DFT results

| Formula | Space group | Case | Theory | Remark | Result |
|---|---|---|---|---|---|
| GaN | - | Ir dopant on a Ga site (Ir_Ga), spin-polarized, total moment 0 μB at charge state +2 and 1 μB at charge state +1 | DD-r²SCAN + one-dimensional multiphonon theory with HSE06 coupling | from an extrapolated curve; other routes probably dominate; such values missed their lab check badly, and real capture can be far faster | direct multiphonon-emission cross section for conduction-band electron capture at 300 K, q = +2 1.5e-22 cm² |
| amorphous InGaZnO_x (In/Ga/Zn molar ratio 3/1/1) | - | Zn atom (bonded to 4 O; 2.57 Å from the defect) at an O vacancy holding two H (charge +2; as one H on metal and a hydroxyl; the missing O was bonded to 3 In; nearest metals In at 1.8 Å, In at 2.5 Å, In at 2.7 Å, Zn at 3.3 Å and In at 3.5 Å) | LAK on r²SCAN geometries | such values missed their lab check; a learned potential made the glass | ⁶⁷Zn NQCC (C_Q) 20.7 MHz |
| reaction Ru(EtCp)(dmpd)* → Ru(dmpd)* + (EtCp)* on Ru(0001) precovered with 0.6 dmpd per nm² | - | 1.59 nm² cell, dmpd: 2,4-dimethylpentadienyl | harmonic transition-state theory on rev-vdW-DF2 | this method missed its lab check on clean surfaces' barriers; any barrier to entering the layer is left out; DFT didn't follow the whole path; the saddle is mainly another motion than the bond's breaking; may be too fast, as any rise to the separated fragments isn't counted | log10 of the reactive sticking coefficient at 300 °C, neglecting site blocking by the layer -3.8 |
| the gas-phase dissociation SiHMe2Cl⁻ → SiHMe2⁻ + Cl | - | - | ωB97M-V//ωB97X-D3(BJ) | not checked against measurements; the ion is at best metastable | ΔE of dissociation at 0 K 3.24 eV |
| Ag filling a single Rh vacancy 0.8 Å beneath the MnP-type RhSi(011) surface with Si termination | - | lattice constants ordered b < a < c | RPBE on rescaled rev-vdW-DF2 geometries | the same calculation in rev-vdW-DF2 missed its lab check on pure metals | substitutional energy of Ag at the Rh site (μ_Ag and μ_Rh from the pure solids) 1.64 eV; ΔE_seg (this site minus the equivalent site at 3.3 Å depth) -0.49 eV |
| the gas-phase reaction SiH3Me + H2O → SiH2Me(OH) + H2 | - | - | transition-state theory on r²SCAN-D4//PBE0-D3(BJ) | not checked against measurements; the barrier from the reactants' complex may be much higher | log10 of the reaction frequency per molecule (s⁻¹) in 100 Pa of co-reactant at 200 °C -11.8; log10 of the reaction frequency per molecule (s⁻¹) in 100 Pa of co-reactant at 300 °C -9.2; log10 of the reaction frequency per molecule (s⁻¹) in 100 Pa of co-reactant at 400 °C -7.3 |
| Si(110), with one H on each top Si atom | - | etch step (*Si)(*SiH)SiF2 + HCl(g) → (*Si)SiClF2 + *SiH2 (HCl breaking the Si-Si chain bond; once the site has reacted with 1 HF), 1.25 nm² cell | transition-state theory on rev-vdW-DF2//r²SCAN+rVV10 | r2SCAN+rVV10 missed its lab check on barriers | log10 of the elementary-step rate per free surface site in s⁻¹ from the gas at p = 1 Torr and T = 25 °C -13.8; log10 of the elementary-step rate per free surface site in s⁻¹ from the gas at p = 1 Torr and T = 250 °C -6.7; log10 of the elementary-step rate per free surface site in s⁻¹ from the gas at p = 1 Torr and T = 600 °C -2.8; log10(k/s⁻¹) for barrier crossing from the adsorbed state at 25 °C -7.6; log10(k/s⁻¹) for barrier crossing from the adsorbed state at 250 °C 0.7 |
| bare Cu(111) | - | reaction HfCpCl3 → Hf(C5H5)Cl2* + Cl* (HfCpCl3 = trichloro(cyclopentadienyl)hafnium), 0.88 nm² cell | RPBE//r²SCAN+rVV10 | not checked against measurements | adsorbed-product state energy with respect to the isolated reactants 1.08 eV |
| Cu adatom on the Al-terminated (110) surface of C2/m CuAl | - | ideally truncated crystal, lowest-energy surface termination, cell angle beta of 125 degrees | RPBE | not checked against measurements; its lowest form is Cu on Al's site plus Al adatom; this ideal face wouldn't be stable in equilibrium | effective formation energy for the stoichiometric composition of the bulk at 300 °C, relative to that bulk 0.24 eV |
| one Cs atom on free-standing graphene with a 21.8° tilt boundary of pentagons and heptagons | - | - | HSE06+rVV10 on r²SCAN+rVV10 geometries | not checked against measurements; assumes that the spin changes freely | penetration barrier through the sheet from the landing site 16.66 eV |
| reaction HI* + O* → OH* + I* on δ-Ni2Si(100) | - | - | non-spin-polarized r²SCAN+rVV10//rev-vdW-DF2 | the same calculation in rev-vdW-DF2 missed its lab check; these minima needn't be the lowest | intrinsic forward barrier from the minimum immediately before the transition state 0.065 eV; barrier of the reverse reaction from the nearest minimum on the product side of the transition state 1.028 eV |
| Ca5Ge3 | #140 | after r2SCAN structural relaxation | HSE06 + Boltzmann transport with a constant mean free path | not checked against measurements; the structure isn't fully relaxed; its Fermi surface is small, so slight doping could change this greatly | three-axis average of the transverse orbital MR at a field-mean free path product of 100 T nm 2.6 %; three-axis average of the transverse orbital MR at a field-mean free path product of 1000 T nm 150 %; orbital Δρ/ρ (B ∥ I, three-axis average, Bℓ = 100 T nm) 0.33 %; orbital Δρ/ρ (B ∥ I, three-axis average, Bℓ = 1000 T nm) 3.7 % |
| a-InGaZnO4 (low density, 5.24 g/cc) | - | Zn atom (bonded to 4 O at 1.91 to 2.03 Å), defect-free, melt-quenched sample 5 | HSE06 on r²SCAN geometries | such values missed their lab check; a learned potential made the glass | ⁶⁷Zn NQCC (C_Q) 35.2 MHz |
| reaction CO* → C* + O* on Al-terminated θ-CuAl2(001) precovered with 10.9 O per nm² | - | A = 1.46 nm² | harmonic transition-state theory on optB88-vdW//rev-vdW-DF2 | the same calculation in rev-vdW-DF2 missed its lab check on clean surfaces' barriers; the surface itself rearranges; the layer rearranges into a higher form than its reference, and a lower one may exist; an adsorbed state may be short-lived; the layer has a lower arrangement that the search missed; the saddle has no imaginary mode on a rigid slab; may include a further rebuilding of the surface; the saddle is mainly another motion than the bond's breaking | 200 °C forward rate constant, log10(k/s⁻¹) 5.5; 300 °C forward rate constant, log10(k/s⁻¹) 6.7; 400 °C forward rate constant, log10(k/s⁻¹) 7.6 |
| orthorhombic Pca2₁ HfO2 with Ce on 12.5% of cation sites, the dopants ordered in consecutive neighbouring cation planes perpendicular to the polar phase's b axis | - | stress-free Hf28Ce4O64 supercell, uniform ferroelectric switching through the tetragonal phase | r²SCAN+rVV10 | - | V_TS per cation 34.08 Å3; theoretical bandgap (at the transition state) 2.5 eV |
| adsorbate-free Ru(0001) against model SiOCH (methylated a-SiO2, 2.8 Si-bound CH3 and 1.4 OH per square nanometre) | - | initial uptake of bis(ethylcyclopentadienyl)ruthenium after the inhibitor chlorotrimethylsilane (100 Pa; a layer with a one-molecule gap in each cell wherever it stays), P_prec = 10 Pa | transition-state theory on optB88-vdW//r²SCAN+rVV10 (no better than guessing on published processes) | r2SCAN+rVV10 missed its lab check on sticking probabilities; first steps on ideal surfaces, not a film's selectivity; one patch of a glass that a learned potential made; the slab may have a lower form; this approach missed its lab check on selectivity; uptake on Ru(0001) may be too high; uptake on SiOCH may be too high | log10 of the Ru(0001)/SiOCH uptake rate ratio at 250 °C 14.7 |